{"formula": "the gas-phase dissociative electron attachment e⁻ + Ge(NMe2)2 → Ge(NMe2)⁻ + NMe2", "xc": "B2GP-PLYP-D3(BJ)//ωB97X-D3(BJ)", "remark": "not checked against measurements; a ground state's spin is unsure", "thermochemical threshold Eth(0 K) [eV]": 2.68}
{"formula": "adsorbed CH3C(CH)NC on Ni/Si-terminated NiSi(111)", "xc": "rev-vdW-DF2", "remark": "the surface itself rearranges", "closest C(ads)–Si(surf) contact [Å]": 1.86, "closest C(ads)–Ni(surf) contact [Å]": 2.12, "closest N(ads)–Si(surf) contact [Å]": 1.81, "largest C-N bond length inside the adsorbate [Å]": 1.43, "max. C-C bond length (adsorbate) [Å]": 1.50, "largest C-H bond length inside the adsorbate [Å]": 1.10}
{"formula": "SiHN(CH3)2 adsorbed on Si-terminated PtSi(011) (axes b < a < c)", "xc": "optB88-vdW//rev-vdW-DF2", "remark": "the same calculation in rev-vdW-DF2 missed its lab check", "formation energy with CH4(g), NH3(g), SiH4(g) and H2(g) as reference species [eV]": 0.16}
{"formula": "adsorbate-free GaN(11-20)", "case": "reaction Mg(C5H5)2(g) → MgC5H5* + C5H5* (dissociative adsorption; MgC5H5 goes to the Ga atom and C5H5 to the N atom) at two bonded surface atoms (bare Ga and bare N), A = 1.14 nm² per surface cell", "xc": "ωB97M-V//r2SCAN+rVV10", "remark": "not checked against measurements; one fragment hasn't reached its own site", "overall reaction energy, from the separated reactants to the product [eV]": -1.46}
{"formula": "Hf2Ag", "sg": "I4/mmm", "case": "relaxed using the r2SCAN functional", "xc": "LAK", "mean Fermi velocity vF [×10⁵ m/s]": 6.06}
{"formula": "OH-covered Cu2O(100) (5.6 bridging OH per nm²), a model for native Cu oxide", "case": "MoCl5 adsorbed on a full inhibitor layer of ethanol (bound by EtOH + OH* → C2H5O* + H2O; 5.6 per nm²), A = 1.43 nm² per cell", "xc": "transition-state theory on r2SCAN+rVV10", "remark": "not checked against measurements; the adsorbed precursor is ionized, so this holds only at about one per cell; with estimated vibrations", "Arrhenius desorption activation energy of the intact molecule at 400 °C [eV]": 0.97, "log10 of the pre-exponential for desorption of the adsorbed molecule without reaction, in s⁻¹, at 400 °C": 16.5, "decadic logarithm of the molecular desorption rate constant in s⁻¹ at 250 °C": 7.2, "decadic logarithm of the molecular desorption rate constant in s⁻¹ at 400 °C": 9.3, "decadic logarithm of the molecular desorption rate constant in s⁻¹ at 550 °C": 10.6}
{"formula": "amorphous Si3N4, surface groups: 4.3 NH2/nm² + 4.3 NH/nm²", "case": "reaction Mo(CO)6 → MoC6O6(NH2)* (in which the surface's Si-N bond parts, with what it took from the surface in brackets), surface cell area 1.16 nm², p = 10 Pa", "xc": "transition-state theory on ωB97M-V//r2SCAN+rVV10", "remark": "r2SCAN+rVV10 missed its lab check on sticking probabilities; its edge-sharing tetrahedra may be unusually reactive; one patch of a glass that a learned potential made; the slab has a lower form; with estimated vibrations", "log10(k/s⁻¹) from the adsorbed state at 250 °C": -4.3}
{"formula": "atomic Cl coadsorbed with 15.7 preadsorbed Si atoms per nm² on Ru(0001)", "case": "in-plane cell area 1.02 nm²", "xc": "RPBE//rev-vdW-DF2", "remark": "the same calculation in rev-vdW-DF2 missed its lab check on clean surfaces; the layer is metastable", "chemisorption or physisorption energy (negative if bound) [eV]": -2.56, "E_ads − E_ads(clean surface), positive if weaker [eV]": 0.84}